Formula & Symmetry & Case & Functional & Remark & D(E) averaged from about 0.4 eV below to about 0.4 eV above EF [states/eV per atom] \\
\hline
Ba₂FeO₅ & I4mm & spins up-up-down & DFT (PBEsol) & doubtful: the average over energy may be far from the value at the Fermi level itself, and can even change the other way & 0.451 \\
Hf₆SnBi₂ & P6̄2m & P-62m order with 50% unlike pairs & r²SCAN+SOC & - & 0.541 \\